DFT results

We ran r2SCAN with HSE06's shift on silicon titanium hafnium oxide glass (Ti/(Si+Ti+Hf) = 0.38, Hf/(Si+Ti+Hf) = 0.24) (remark: a learned potential made the glass) and found that its calculated Tauc optical gap is 4.440 eV and its optical constant n at 633 nm is 1.956.

When Ge–Te–Se glass (22 at.% Ge, 62 at.% Te and 16 at.% Se) is calculated with r2SCAN with HSE06's shift (remark: a learned potential made the glass; this method failed a lab check: Tauc gap, between like materials), the calculated Tauc optical gap is 0.605 eV.

We ran r2SCAN with HSE06's shift on Al0.51B0.32Zr0.17Ox glass (remark: a learned potential made the glass) and found that its calculated Tauc optical gap is 5.642 eV and its optical constant n at 633 nm is 1.733.

When Ta0.52Al0.35Zr0.13Ox glass is calculated with r2SCAN with HSE06's shift (remark: a learned potential made the glass), the calculated Tauc optical gap is 4.926 eV and the optical constant n at 633 nm is 1.983.

We ran r2SCAN with HSE06's shift on Bi0.55Al0.23Nb0.22Ox glass (remark: a learned potential made the glass) and found that its calculated Tauc optical gap is 3.588 eV and its optical constant n at 633 nm is 2.212.

When Y0.26Zr0.26La0.25Hf0.23Ox glass is calculated with r2SCAN with HSE06's shift (remark: a learned potential made the glass), the calculated Tauc optical gap is 5.235 eV and the optical constant n at 633 nm is 2.060.

We ran r2SCAN with HSE06's shift on Ge–Te–Se–S glass (29 at.% Ge, 31 at.% Te, 16 at.% Se and 24 at.% S) (remark: a learned potential made the glass; this method failed a lab check: Tauc gap, between like materials) and found that its calculated Tauc optical gap is 0.893 eV.

We ran r2SCAN with HSE06's shift on Ge–As–Te–Se glass (43 at.% Ge, 9 at.% As, 25 at.% Te and 23 at.% Se) (remark: a learned potential made the glass; this method failed a lab check: Tauc gap, between like materials) and found that its calculated Tauc optical gap is 0.544 eV.